formula; space group; case; method; remark; result
NbAl₈; C2/m, #12; closely spaced dopants; r2SCAN; -; D(E) averaged from about 0.4 eV below to about 0.4 eV above E_F 0.440 states/eV per atom
WTi2VC4; R-3m; Zr substituting for W, 1 in 4; AM05; -; D(E) averaged from about 0.4 eV below to about 0.4 eV above E_F 0.379 states/eV per atom
Hf₂Ta₂TeSe; Imma, #74; -; r2SCAN-L; -; D(E) averaged from about 0.4 eV below to about 0.4 eV above E_F 0.584 states/eV per atom
AuCu₄In; F-43m, #216; Au_In⁰, 24 atoms per supercell; WC; -; D(E) averaged from about 0.4 eV below to about 0.4 eV above E_F 0.328 states/eV per atom
La2Cu2GeSn; P-6m2; -; r2SCAN+SOC; -; D(E) averaged from about 0.4 eV below to about 0.4 eV above E_F 0.423 states/eV per atom
SrMg₂AuGa; I4mm, #107; -; HSE06; -; D(E) averaged from about 0.4 eV below to about 0.4 eV above E_F 0.510 states/eV per atom
Ag₂ZnAsS₄; I-4, #82; V_Ag⁰ (site 1 of 2), 32 atoms per supercell; r2SCAN+D3(BJ)-ATM; -; D(E) averaged from about 0.4 eV below to about 0.4 eV above E_F 0.308 states/eV per atom
ScCu₉Ga₂; R-3m, #166; -; GAM; -; D(E) averaged from about 0.4 eV below to about 0.4 eV above E_F 0.467 states/eV per atom
Ba2CaPt7B2; C2/m; neutral Pt interstitial, 36-atom cell; PBEsol; -; D(E) averaged from about 0.4 eV below to about 0.4 eV above E_F 0.283 states/eV per atom
NbMoS2Se2; Imm2; -; HSE06; -; D(E) averaged from about 0.4 eV below to about 0.4 eV above E_F 0.267 states/eV per atom
CsNaHgF₆; P312, #149; Oᵢ⁰, 27 atoms per supercell; r2SCAN; -; D(E) averaged from about 0.4 eV below to about 0.4 eV above E_F 0.397 states/eV per atom
Y₇Pd₂Se₂; Imm2, #44; V_Pd⁰, 33 atoms per supercell; PBEsol; -; D(E) averaged from about 0.4 eV below to about 0.4 eV above E_F 0.983 states/eV per atom
Mg14MnBi; P-6m2; neutral Mg vacancy (next to 12 Mg), 32-atom cell; HSE03; -; "D(E) averaged from about 0.4 eV below to about 0.4 eV above E_F 0.407 states/eV per atom; spin polarization near E_F -6.74 %; net spin magnetization integrated over the cell 8.117 μB; maximum local spin moment 4.594 μB"
SnGe4; C2/m; neutral Ge vacancy (site 4 of 4), 30-atom cell; r2SCAN; -; D(E) averaged from about 0.4 eV below to about 0.4 eV above E_F 0.219 states/eV per atom
Zr2C; P-3m1; neutral Zr interstitial, 27-atom cell; rev-vdW-DF2; -; D(E) averaged from about 0.4 eV below to about 0.4 eV above E_F 0.878 states/eV per atom
Cu₂GeTe₃; Cm, #8; W_Ge, 1/5 substitution; PBEsol; doubtful: the average over energy may be far from the value at the Fermi level itself, and can even change the other way; D(E) averaged from about 0.4 eV below to about 0.4 eV above E_F 0.261 states/eV per atom
Sc₃NbPd₁₂; P4/mmm, #123; -; r2SCAN; -; D(E) averaged from about 0.4 eV below to about 0.4 eV above E_F 0.387 states/eV per atom
K₂TiRuO₆; Fm-3m, #225; V_Ti⁰, 40 atoms per supercell; r2SCAN; -; D(E) averaged from about 0.4 eV below to about 0.4 eV above E_F 0.237 states/eV per atom
CaAuAgIn; F-43m, #216; V_In⁰, 32 atoms per supercell; r2SCAN; -; D(E) averaged from about 0.4 eV below to about 0.4 eV above E_F 0.349 states/eV per atom
Y₃AlN; Pm-3m, #221; -; OFR2; -; D(E) averaged from about 0.4 eV below to about 0.4 eV above E_F 0.394 states/eV per atom
Zr3V2Ge3; P63/mcm; neutral V vacancy, 32-atom cell; LDA; -; D(E) averaged from about 0.4 eV below to about 0.4 eV above E_F 0.661 states/eV per atom
ZrVB₄; P6/mmm, #191; Hf_Zr, 1/4 substitution; r2SCAN; -; D(E) averaged from about 0.4 eV below to about 0.4 eV above E_F 0.327 states/eV per atom
ZrCuGeAs; P4/nmm, #129; -; r2SCAN; -; D(E) averaged from about 0.4 eV below to about 0.4 eV above E_F 0.174 states/eV per atom
In₂SnBi₂; C2/m, #12; Al_Sn, with 25% aluminum; BEEF-vdW; doubtful; D(E) averaged from about 0.4 eV below to about 0.4 eV above E_F 0.467 states/eV per atom
MnRhSi; Pnma, #62; Au_Rh, 1/8 substitution; PBEsol; -; "D(E) averaged from about 0.4 eV below to about 0.4 eV above E_F 0.575 states/eV per atom; spin polarization near E_F -31.66 %; net spin magnetization integrated over the cell 25.66 μB; maximum local spin moment 3.245 μB"
La₂PdZn; P2₁/m, #11; Ga_Zn, 1/8 substitution; PBEsol; -; D(E) averaged from about 0.4 eV below to about 0.4 eV above E_F 0.993 states/eV per atom
FeCoNi₁₀; C2/m, #12; -; SOGGA; -; "D(E) averaged from about 0.4 eV below to about 0.4 eV above E_F 1.218 states/eV per atom; spin polarization near E_F -65.82 %; maximum local spin moment 2.812 μB"
Ba₂AuCu; Pmc2₁, #26; Zn_Au, 1/8 substitution; r2SCAN+D3(BJ)-ATM+SOC; -; D(E) averaged from about 0.4 eV below to about 0.4 eV above E_F 0.671 states/eV per atom
ordered PtS₁.₂₅Te₀.₇₅; Pm, #6; V_Pt⁰ (site 1 of 4), 24 atoms per supercell; r2SCAN; -; D(E) averaged from about 0.4 eV below to about 0.4 eV above E_F 0.332 states/eV per atom
W₃Mo₂GeSi₉; Fmm2, #42; V_Mo⁰, 45 atoms per supercell; BEEF-vdW; -; D(E) averaged from about 0.4 eV below to about 0.4 eV above E_F 0.148 states/eV per atom
Hf₁₃Re₂Te₁₀; I4, #79; far configuration; r2SCAN; -; D(E) averaged from about 0.4 eV below to about 0.4 eV above E_F 0.403 states/eV per atom
TiNbMo6; Amm2; -; LDA; -; D(E) averaged from about 0.4 eV below to about 0.4 eV above E_F 0.637 states/eV per atom